Simulation summary

Formula, Symmetry, Theory, Remark, Result
V2Co2Au, P4/mbm, MACE-MPA-0 (machine-learned potential), -, Voigt–Reuss–Hill shear modulus 68.14 GPa; aggregate Young's modulus Y (VRH) 181.1 GPa; elastic modulus C11 270.1 GPa; elastic modulus C12 131.3 GPa; elastic modulus C13 126.8 GPa; elastic modulus C33 274.6 GPa
TiPtO4, I41md, MACE-MPA-0+D3(BJ) (machine-learned potential), -, Voigt–Reuss–Hill shear modulus 60.54 GPa; aggregate Young's modulus Y (VRH) 166.5 GPa; elastic modulus C11 397.4 GPa; elastic modulus C12 59.19 GPa; elastic modulus C13 177.9 GPa; elastic modulus C33 392.4 GPa
Ca2MgMoO6, Fm-3m, PET-MAD-S 1.6 (machine-learned potential), -, Voigt–Reuss–Hill shear modulus 83.65 GPa; aggregate Young's modulus Y (VRH) 210.3 GPa; elastic modulus C11 277.4 GPa; elastic modulus C12 77.90 GPa; elastic modulus C44 74.36 GPa; highest Gamma-point phonon wavenumber of the calculated cell 889.9 cm⁻¹
As2 S1 Sb2 Sc5, "Imm2, #44", MACE-MPA-0 (machine-learned potential), -, Voigt–Reuss–Hill shear modulus 46.73 GPa; aggregate Young's modulus Y (VRH) 115.3 GPa; highest Gamma-point phonon wavenumber of the calculated cell 258.6 cm⁻¹; ΔE_mix vs. Immm Sc5As4S and Immm Sc5Sb4S 34.94 meV/atom; VRH Poisson's ratio 0.233; longitudinal sound speed in the polycrystalline material 5.248 km/s
intermetallic Cu7Au, "P-6m2, #187", PET-MAD-S 1.6 (machine-learned potential), -, Voigt–Reuss–Hill shear modulus 46.86 GPa; aggregate Young's modulus Y (VRH) 126.1 GPa; highest Gamma-point phonon wavenumber of the calculated cell 237.1 cm⁻¹; enthalpy of mixing ΔH_mix with respect to pure P63/mmc copper and P63/mmc gold 1.594 meV/atom; VRH Poisson's ratio 0.346; longitudinal sound speed in the polycrystalline material 4.294 km/s
ordered Pd4Te0.5S0.5, "P-4, #81", SevenNet-l3i5 (machine-learned potential), -, Voigt–Reuss–Hill shear modulus 30.67 GPa; aggregate Young's modulus Y (VRH) 85.15 GPa; highest Gamma-point phonon wavenumber of the calculated cell 262.7 cm⁻¹; ΔE_mix vs. P-421c Pd4S and P-421c Pd4Te 12.77 meV/atom; VRH Poisson's ratio 0.388; longitudinal sound speed in the polycrystalline material 4.056 km/s
WS2O, Cmme, vdW-DF3-opt1, -, "Voigt–Reuss–Hill shear modulus 27.60 GPa; aggregate Young's modulus Y (VRH) 68.86 GPa; VRH Poisson's ratio 0.247; longitudinal sound speed in the polycrystalline material 4.120 km/s; speed of sound (shear waves, polycrystal) 2.387 km/s; Debye temperature derived from elastic moduli 278.9 K"
Pd8CuIn2, C2/m, SevenNet-l3i5 (machine-learned potential), -, "Voigt–Reuss–Hill shear modulus 29.69 GPa; aggregate Young's modulus Y (VRH) 82.74 GPa; VRH Poisson's ratio 0.394; longitudinal sound speed in the polycrystalline material 3.973 km/s; speed of sound (shear waves, polycrystal) 1.665 km/s; Debye temperature derived from elastic moduli 221.9 K"
Sr2ZnO3 (strontium zinc oxide), "Immm, #71", MACE-MPA-0 (machine-learned potential), -, "Voigt–Reuss–Hill shear modulus 48.06 GPa; aggregate Young's modulus Y (VRH) 123.3 GPa; VRH Poisson's ratio 0.283; longitudinal sound speed in the polycrystalline material 5.516 km/s; speed of sound (shear waves, polycrystal) 3.032 km/s; Debye temperature derived from elastic moduli 405.5 K"
LiBa2CuP2 (lithium barium copper phosphide), "P-6m2, #187", DFT-PBEsol, -, Voigt–Reuss–Hill shear modulus 35.55 GPa; aggregate Young's modulus Y (VRH) 87.32 GPa; elastic modulus C11 104.1 GPa; elastic modulus C12 28.06 GPa; elastic modulus C13 31.99 GPa
intermetallic WTa2Nb4, "C2/m, #12", PET-MAD-S 1.6 (machine-learned potential), -, Voigt–Reuss–Hill shear modulus 30.54 GPa; aggregate Young's modulus Y (VRH) 84.79 GPa; highest Gamma-point phonon wavenumber of the calculated cell 181.3 cm⁻¹; ΔE_mix vs. C2/m WNb6 and C2/m WTa6 -3.813 meV/atom; VRH Poisson's ratio 0.389; longitudinal sound speed in the polycrystalline material 3.702 km/s
Ba3ZrFe2O9, P-3m1, PET-OMat-S (machine-learned potential), -, Voigt–Reuss–Hill shear modulus 73.46 GPa; aggregate Young's modulus Y (VRH) 183.6 GPa; elastic modulus C11 231.7 GPa; elastic modulus C12 74.79 GPa; elastic modulus C13 62.33 GPa; elastic modulus C33 236.6 GPa
NiB, Pnma, PET-OMat-S (machine-learned potential), -, "Voigt–Reuss–Hill shear modulus 105.4 GPa; aggregate Young's modulus Y (VRH) 277.8 GPa; VRH Poisson's ratio 0.318; longitudinal sound speed in the polycrystalline material 7.423 km/s; speed of sound (shear waves, polycrystal) 3.833 km/s; Debye temperature derived from elastic moduli 637.6 K"
Al2 B2 Ga1 P5, "Imm2, #44", PET-MAD-S 1.6 (machine-learned potential), -, Voigt–Reuss–Hill shear modulus 74.86 GPa; aggregate Young's modulus Y (VRH) 181.3 GPa; highest Gamma-point phonon wavenumber of the calculated cell 685.2 cm⁻¹; VRH Poisson's ratio 0.211; calculated Vickers hardness (empirical relation) 11.30 GPa; longitudinal sound speed in the polycrystalline material 8.238 km/s
Ni2V2O7 (nickel vanadium oxide), "C2/c, #15", DFT-PBEsol, not the ground state, Voigt–Reuss–Hill shear modulus 32.52 GPa; aggregate Young's modulus Y (VRH) 87.80 GPa; highest Gamma-point phonon wavenumber of the calculated cell 919.8 cm⁻¹; highest spin magnetic moment among all atomic sites 1.477 Bohr magnetons; VRH Poisson's ratio 0.350; longitudinal sound speed in the polycrystalline material 6.004 km/s
intermetallic CrCo4, "I4/m, #87", MEAM (force field), -, Voigt–Reuss–Hill shear modulus 65.11 GPa; aggregate Young's modulus Y (VRH) 175.6 GPa; elastic modulus C11 270.4 GPa; elastic modulus C12 158.3 GPa; elastic modulus C13 154.3 GPa; elastic modulus C33 264.0 GPa
intermetallic La3NiAl5, "P-62m, #189", PET-OMat-S (machine-learned potential), -, Voigt–Reuss–Hill shear modulus 35.15 GPa; aggregate Young's modulus Y (VRH) 88.59 GPa; elastic modulus C11 88.83 GPa; elastic modulus C12 42.02 GPa; elastic modulus C13 46.23 GPa; elastic modulus C33 111.9 GPa
InHf3Zr2N4 (indium hafnium zirconium nitride), "Cm, #8", PET-MAD-S 1.6 (machine-learned potential), -, Voigt–Reuss–Hill shear modulus 83.47 GPa; aggregate Young's modulus Y (VRH) 215.5 GPa; highest Gamma-point phonon wavenumber of the calculated cell 755.9 cm⁻¹; ΔE_mix vs. C2/m InHf5N4 and C2/m InZr5N4 -8.115 meV/atom; VRH Poisson's ratio 0.291; longitudinal sound speed in the polycrystalline material 5.282 km/s
Cu2CrS4 (copper chromium sulfide), "P-42m, #111", rVV10, -, Voigt–Reuss–Hill shear modulus 15.87 GPa; aggregate Young's modulus Y (VRH) 40.85 GPa; elastic modulus C11 106.5 GPa; elastic modulus C12 17.44 GPa; elastic modulus C13 10.22 GPa
BaSrPo2, P4/mmm, hybrid DFT (HSE06), -, "Voigt–Reuss–Hill shear modulus 17.18 GPa; aggregate Young's modulus Y (VRH) 42.45 GPa; ΔE_mix vs. Fm-3m BaPo and Fm-3m SrPo 19.00 meV/atom; VRH Poisson's ratio 0.236; longitudinal sound speed in the polycrystalline material 2.840 km/s; speed of sound (shear waves, polycrystal) 1.670 km/s"
MnAuO3 (manganese gold oxide), "P21/m, #11", PET-OMat-S (machine-learned potential), not the ground state, "Voigt–Reuss–Hill shear modulus 36.28 GPa; aggregate Young's modulus Y (VRH) 93.01 GPa; VRH Poisson's ratio 0.282; longitudinal sound speed in the polycrystalline material 4.056 km/s; speed of sound (shear waves, polycrystal) 2.235 km/s; Debye temperature derived from elastic moduli 309.8 K"
CaBiTeSeBr, C2/m, PET-OMat-S+D3(BJ) (machine-learned potential), -, Voigt–Reuss–Hill shear modulus 10.21 GPa; aggregate Young's modulus Y (VRH) 26.87 GPa; highest Gamma-point phonon wavenumber of the calculated cell 219.0 cm⁻¹; ΔE_mix vs. C2/m CaBiSe2Br and C2/m CaBiTe2Br 3.500 meV/atom; VRH Poisson's ratio 0.316; longitudinal sound speed in the polycrystalline material 2.630 km/s
Li2Mg2BiAs (lithium magnesium bismuth arsenide), "P-4m2, #115", PET-OMAD-S (machine-learned potential), -, "Voigt–Reuss–Hill shear modulus 27.17 GPa; aggregate Young's modulus Y (VRH) 65.76 GPa; ΔE_mix vs. F-43m LiMgAs and F-43m LiMgBi 25.53 meV/atom; VRH Poisson's ratio 0.210; longitudinal sound speed in the polycrystalline material 4.157 km/s; speed of sound (shear waves, polycrystal) 2.519 km/s"
BaPtO3 (barium platinum oxide), "P63mc, #186", DFT (r2SCAN), -, Voigt–Reuss–Hill shear modulus 27.66 GPa; aggregate Young's modulus Y (VRH) 73.51 GPa; elastic modulus C11 115.2 GPa; elastic modulus C12 41.36 GPa; elastic modulus C13 29.82 GPa; elastic modulus C33 234.2 GPa